Task: estimate the DFT (r2SCAN) result for Zn_i diffusion in NbSi2 (space group No. 180).
Answer: magnetic moment of Zn (at the transition state) 0 μB, relaxation volume (at the transition state) 18.0 Å³, shortest Zn-Si distance (at the transition state) 2.19 Å and shortest Zn-Nb distance (at the transition state) 2.52 Å